We ran PBE+D3(BJ) on a neutral Al vacancy in AlInO$_{3}$ (#161) (periodic cell with 40 atoms) and found that its total magnetic moment per cell is 3 μ_B and its highest spin magnetic moment among all atomic sites is 0.364 μ_B.
We ran PBEsol on In at the Ti position (site 2 of 2) in La$_{2}$Ti$_{2}$O$_{7}$ (#36) (substitution level 1/8) and found that its total magnetic moment per cell is 1 μ_B and its highest spin magnetic moment among all atomic sites is 0.412 μ_B.
When a neutral Se vacancy in Mo$_{2}$S$_{2}$SeTe (#156) (periodic cell with 24 atoms) is calculated with rev-vdW-DF2 (remark: doubtful), the total magnetic moment per cell is 0.121 μ_B and the highest spin magnetic moment among all atomic sites is 0.037 μ_B.
We ran PBE on a neutral Ga vacancy (site 2 of 2) in Ga$_{2}$AlP$_{3}$ (#156) (periodic cell with 24 atoms) (remark: doubtful: the moment doesn't fit the electron count, so bands are partly filled on this k-mesh) and found that its total magnetic moment per cell is 0.839 μ_B and its highest spin magnetic moment among all atomic sites is 0.180 μ_B.
When In at the Pd position in PdNi (#166) (doped with 25% indium) is calculated with PBE (remark: doubtful), the total magnetic moment per cell is 2.404 μ_B.
We ran PBE on a neutral O vacancy (site 1 of 12) in WO$_{3}$ (#2) (periodic cell with 32 atoms) (remark: doubtful: the moment doesn't fit the electron count, so bands are partly filled on this k-mesh) and found that its total magnetic moment per cell is 0.666 μ_B and its highest spin magnetic moment among all atomic sites is 0.171 μ_B.
We ran PBEsol on In at the Sn position (site 2 of 3) in SnWO$_{5}$ (#8) (substitution level 1/6) (remark: doubtful: the cell isn't fully relaxed) and found that its total magnetic moment per cell is 1 μ_B and its highest spin magnetic moment among all atomic sites is 0.379 μ_B.
We ran optB88-vdW on a neutral Al vacancy in α-CaAlF5 (C2/c) (28-atom cell) and found that its total magnetic moment per cell is 3 μ_B and its highest spin magnetic moment among all atomic sites is 0.647 μ_B.
When a neutral Rb vacancy in alpha-RbC$_{2}$N$_{3}$ (periodic cell with 24 atoms) is calculated with PBEsol, the total magnetic moment per cell is 0.999 μ_B and the highest spin magnetic moment among all atomic sites is 0.086 μ_B.
We ran PBE on a neutral N vacancy (site 8 of 8) in ordered Ge$_{0.5}$Si$_{2.5}$N$_{4}$ (#6) (periodic cell with 28 atoms) (remark: doubtful) and found that its total magnetic moment per cell is 0.458 μ_B and its highest spin magnetic moment among all atomic sites is 0.139 μ_B.
When Al substituting for Sn in CdSnF6 (R-3) (1 in 4) is calculated with PBEsol+D3, the total magnetic moment per cell is 1 μ_B and the highest spin magnetic moment among all atomic sites is 0.157 μ_B.
When Te at the Br position (next to 2 Cd) in CdMgBr$_{2}$I$_{2}$ (#25) (doped with 25% tellurium) is calculated with LDA, the total magnetic moment per cell is 1 μ_B and the highest spin magnetic moment among all atomic sites is 0.336 μ_B.
When Bi at the Si position in CrSiTe$_{3}$ (#148) (substitution level 1/6) is calculated with r2SCAN (remark: doubtful: the moment doesn't fit the electron count, so bands are partly filled on this k-mesh), the total magnetic moment per cell is 17.88 μ_B and the highest spin magnetic moment among all atomic sites is 3.303 μ_B.
When C at the N position (next to 3 Sc and 3 Y) in YScN$_{2}$ (#12) (doped with 8.33% carbon) is calculated with PBE (remark: doubtful), the total magnetic moment per cell is 0.111 μ_B and the highest spin magnetic moment among all atomic sites is 0.030 μ_B.
We ran r²SCAN+rVV10 on Zn at the Mn position in MnS (#119) (substitution level 1/16) and found that its total magnetic moment per cell is 5 μ_B and its highest spin magnetic moment among all atomic sites is 4.134 μ_B.
When In substituting for Si in Ge9Si (R3m) (1 in 4) is calculated with PBEsol (remark: doubtful), the total magnetic moment per cell is 0.256 μ_B and the highest spin magnetic moment among all atomic sites is 0.013 μ_B.